compound & system & theory & remark & base-10 logarithm of the per-site rate (s⁻¹, per free site) of barrier crossing from the gas at 1 Torr and 200 °C & base-10 logarithm of the per-site rate (s⁻¹, per free site) of barrier crossing from the gas at 1 Torr and 300 °C & base-10 logarithm of the per-site rate (s⁻¹, per free site) of barrier crossing from the gas at 1 Torr and 400 °C & lg(k/s⁻¹), adsorbed state → TS, at 100 °C & lg(k/s⁻¹), adsorbed state → TS, at 200 °C & lg(k/s⁻¹), adsorbed state → TS, at 300 °C \\
\hline
α-cristobalite SiO2(101) with 4.9 single silanols per nm² & reaction O-Sc(C5H5)2* + O3 → O-Sc(C5H5)(C5H5O3)* (oxidant's insertion; following O-H* + ScCp3 → O-Sc(C5H5)2* + CpH; the grafted Sc is bonded to one O and one OH of the surface), 1.63 nm² cell & transition-state theory on rev-vdW-DF2//r2SCAN+rVV10 & not checked against measurements; one determinant describes ozone poorly & 4.8 & 4.1 & 3.7 & 8.8 & 9.4 & 9.9 \\